{"formula": "bare TiN(100) slab", "case": "tricarbonyl(trimethylenemethane)ruthenium adsorbed on a full inhibitor layer of phenylphosphonic acid (bound by PhPO3H2 → PC6H6O3* + ½ H2; 4.5 per nm²), 1.78 nm² of surface per supercell", "xc": "r²SCAN+rVV10", "remark": "its electronic state is in doubt", "shortest C–H distance between the molecule and an inhibitor (C in the molecule, H in the inhibitor) [Å]": 2.64, "z(Ru, precursor) − z(top heavy atom, undisturbed layer) [Å]": 3.3, "net Bader charge on the adsorbed molecule [e]": 0.00}
{"formula": "clean W(110)", "case": "Mo(C6H6)2 adsorbed on a full inhibitor layer of butanethiol (bound by BuSH → C4H9S* + ½ H2; 6.1 per nm²), less one molecule per cell,, 1.48 nm² of surface per supercell", "xc": "r²SCAN+rVV10", "remark": "the reference layer relaxed to a lower form", "shortest C–H distance between the molecule and an inhibitor (C in the molecule, H in the inhibitor) [Å]": 2.58, "z(Mo, precursor) − z(top heavy atom, undisturbed layer) [Å]": 2.4, "net Bader charge on the adsorbed molecule [e]": 0.02}